At the WC level, a neutral Si-on-Sn antisite (next to 3 C and 1 Si) in Sn2Si9C (P3m1) (36-atom cell) shows an electronic density of states near the Fermi level (within about 0.4 eV) of 0.139 states/eV per atom.

At the r²SCAN+rVV10 level, a neutral nickel vacancy (site 3 of 5) in VNi14Ge (P4/mmm) (32 atoms per supercell) (remark: doubtful: the average over energy may be far from the value at the Fermi level itself, and can even change the other way) shows an electronic density of states near the Fermi level (within about 0.4 eV) of 0.998 states/eV per atom.

According to HSE06, iridium-site cobalt in BaIr2In9 (P6/mmm) (1 of 4 replaced) has an electronic density of states near the Fermi level (within about 0.4 eV) of 0.186 states/eV per atom.

At the PBEsol level, a neutral niobium vacancy in Nb2Fe (I4/mmm) (27 atoms per supercell) shows an electronic density of states near the Fermi level (within about 0.4 eV) of 1.052 states/eV per atom, a total spin moment m_s of the cell of 0.000 μ_B and a largest local spin magnetic moment μ_spin of 0.000 μ_B.

At the vdW-DF2 level, RuNiGe4 (I4/mcm) shows an electronic density of states near the Fermi level (within about 0.4 eV) of 0.540 states/eV per atom.

At the r2SCAN level, Mn substituting for Cu (site 3 of 3) in Ca2Cu4AlGe3 (C222) (1 in 12) shows an electronic density of states near the Fermi level (within about 0.4 eV) of 0.382 states/eV per atom, a spin polarization near E_F of -1.53 % and a largest local spin magnetic moment μ_spin of 3.640 μ_B.

At the r²SCAN+D3(BJ) level, tungsten-site gallium (next to 6 Se) in TaWSSe3 (P3m1) (1 of 6 replaced) shows an electronic density of states near the Fermi level (within about 0.4 eV) of 0.481 states/eV per atom.

According to r2SCAN, Si substituting for As (site 2 of 3) in Ca2Pt3CuAs4 (C222) (1 in 12) has an electronic density of states near the Fermi level (within about 0.4 eV) of 0.337 states/eV per atom.

According to HSE12s+SOC, sulfur-site antimony (site 2 of 7) in Ta3WS7Se (Cm) (1 of 21 replaced) has an electronic density of states near the Fermi level (within about 0.4 eV) of 0.388 states/eV per atom.

At the rev-vdW-DF2 level, Ta2Si (I4/mcm) shows an electronic density of states near the Fermi level (within about 0.4 eV) of 0.601 states/eV per atom.

According to rev-vdW-DF2, ruthenium-site platinum in Ru2GaB (C2/c) (1 of 12 replaced) has an electronic density of states near the Fermi level (within about 0.4 eV) of 0.471 states/eV per atom.

According to r2SCAN, HfTaNb (P3m1) has an electronic density of states near the Fermi level (within about 0.4 eV) of 1.204 states/eV per atom.

At the LDA level, RuIrO4 (I4_1md) shows an electronic density of states near the Fermi level (within about 0.4 eV) of 0.484 states/eV per atom.

At the r2SCAN level, MnPdTe4 (P2/m) shows an electronic density of states near the Fermi level (within about 0.4 eV) of 0.451 states/eV per atom, a spin polarization near E_F of 7.43 % and a largest local spin magnetic moment μ_spin of 3.340 μ_B.

At the TM level, Ba3Fe2PbO9 (P-3m1) shows an electronic density of states near the Fermi level (within about 0.4 eV) of 0.183 states/eV per atom, a spin polarization near E_F of 7.23 % and a largest local spin magnetic moment μ_spin of 3.232 μ_B.

At the LDA level, Ca4MgGa3 (P4/mmm) shows an electronic density of states near the Fermi level (within about 0.4 eV) of 0.502 states/eV per atom.